Computed values

We ran ωB97M-V/SMD//B3LYP-D4 with no outer waters on [Bi(C6H4O2)2]- (solvent: water) (distorted seesaw, singlet, ligand bound by 4 phenolic O; ligand, in any protonation state: catecholate) and found that its lowest Wiberg bond order from Bi to the ligand's phenolic O is 0.44 and its highest Wiberg bond order from Bi to the ligand's phenolic O is 0.54.